formula  space group  system  theory  remark  result
RuSeTe  Pmn21  neutral antisite Ru on the Se sublattice, 24-atom supercell  GGA-PBE  -  total spin magnetic moment of the cell 2 Bohr magnetons; max. atomic spin moment ms 1.080 Bohr magnetons
Ge3N4  I-43d  neutral vacancy on the N sublattice, 28-atom supercell  PBE+D3(BJ)  -  total spin magnetic moment of the cell 0.924 Bohr magnetons; max. atomic spin moment ms 0.103 Bohr magnetons
zinc blende ZnSe  F-43m  Ga on the Zn site, sublattice concentration 1/16  GGA-PBEsol  doubtful  total spin magnetic moment of the cell 0.923 Bohr magnetons
scheelite HfGeO4  -  Nb on the Ge site, sublattice concentration 1/4  r2SCAN+rVV10  -  total spin magnetic moment of the cell 1 Bohr magnetons; max. atomic spin moment ms 0.414 Bohr magnetons
HfSnO4  Cmmm  Bi on the Sn site, biaxial ε∥ = +3% on (001) ≡ {001}_tet, doping level 1/4  r2SCANh  doubtful  total spin magnetic moment of the cell 0.000 Bohr magnetons; max. atomic spin moment ms 0.000 Bohr magnetons
Cd3SSeTe  P3m1  Cl on the S site (site 2 of 2), sublattice concentration 1/6  GGA-PBE  doubtful  total spin magnetic moment of the cell 0.245 Bohr magnetons; max. atomic spin moment ms 0.011 Bohr magnetons
ordered CdS0.2Se0.8  Cm  In on the Cd site (site 2 of 5), sublattice concentration 1/15  WC  doubtful: the moment doesn't fit the electron count, so bands are partly filled on this k-mesh  total spin magnetic moment of the cell 0.539 Bohr magnetons; max. atomic spin moment ms 0.049 Bohr magnetons
GaAlN2  Cm  Zn substituting for Ga (site 1 of 2), 1 in 8  GGA-PBEsol  doubtful  total spin magnetic moment of the cell 0.025 Bohr magnetons; max. atomic spin moment ms 0.004 Bohr magnetons